At the harmonic transition-state theory on r2SCAN+rVV10//rev-vdW-DF2 level, the dissociation of adsorbed CHCHCHCC into adsorbed CHCHCH and C2 on the Si-terminated CoSi2(111) surface precovered with 16.1 silicon atoms per nm² (1.12 nm² cell) (remark: the same calculation in rev-vdW-DF2 missed its lab check on clean surfaces' barriers; the surface itself rearranges; the products may have a lower form, or attract) shows a log10 of the backward rate constant in s⁻¹ (300 °C, per site at unit coverages) of 8.6.

According to harmonic transition-state theory on RPBE//rev-vdW-DF2, the reaction SiH4* + F* → SiH3* + HF* on Mo(110) precovered with 10.7 F per nm² (1.12 nm² cell) (remark: an adsorbed state may be short-lived; the layer rearranges into a higher form than its reference, and a lower one may exist; the layer has a lower arrangement that the search missed; the barrier may be too high, as the path starts above the reactants' lowest state; only an estimate, as no saddle converged) has a log10 of the backward rate constant in s⁻¹ (300 °C, per site at unit coverages) of -2.8.

At the harmonic transition-state theory on rev-vdW-DF2 level, Al(CH3)2* + RhCl3* → Al(CH3)2Cl* + RhCl2* on RhAl(110) (Al/Rh termination) (remark: this method missed its lab check on barriers; close to its periodic image, so may depend on the cell's size; no saddle, as the path falls straight to the products) shows a log10 of the backward rate constant in s⁻¹ (300 °C, per site at unit coverages) of 5.3.

According to harmonic transition-state theory on optB88-vdW//rev-vdW-DF2, Nb(CH3)2(a) + H(a) → Nb(CH3)(a) + CH4(a) on NbSi2(10-12) (Si-terminated) (remark: the same calculation in rev-vdW-DF2 missed its lab check on barriers; the surface itself rearranges; the saddle is only one stage's, and another may be higher; the path may not begin at the reactant's pose; DFT didn't follow the whole path) has a log10 of the backward rate constant in s⁻¹ (300 °C, per site at unit coverages) of 1.1.

At the harmonic transition-state theory on RPBE//rev-vdW-DF2 level, SiF2I* dissociation to SiF2* + I* on Ni-terminated δ-Ni2Si(100) (cell axes ordered b < a < c) shows a log10 of the backward rate constant in s⁻¹ (300 °C, per site at unit coverages) of 9.4.

According to harmonic transition-state theory on RPBE//rev-vdW-DF2, the reaction Al(iPr-amd)Cl* → AlCl* + iPr-amd* on Al/Co-terminated CoAl(110) (iPr-amd: N,N'-diisopropylacetamidinate) has a log10 of the backward rate constant in s⁻¹ (300 °C, per site at unit coverages) of 10.6.

According to harmonic transition-state theory on rev-vdW-DF2, the dissociation of SiCl3N(C(CH3)(NCH3))(CH3)* into Me-amd* and SiCl3* on the Si-terminated IrSi(011) surface (axes b < a < c) (Me-amd: N,N'-dimethylacetamidinate) (remark: this method missed its lab check on barriers; only an estimate, as no saddle converged) has a log10 of the backward rate constant in s⁻¹ (300 °C, per site at unit coverages) of -6.5 and a log10 of the reaction probability per collision from the gas (300 °C) of -0.5.

At the harmonic transition-state theory on RPBE//rev-vdW-DF2 level, *WOF2 → *WF2 + *O on t-WSi2(112) (tetragonal phase, Si-terminated) (remark: the surface itself rearranges) shows a log10 of the backward rate constant in s⁻¹ (300 °C, per site at unit coverages) of 2.5.